DFT results

CuAlTe2 (P3m1), -2% biaxial strain in the (0001) plane / PBEsol / ΔE vs. the undeformed cell: 7.855 meV/atom / average in-plane normal stress (+ tensile, − compressive): -2.327 GPa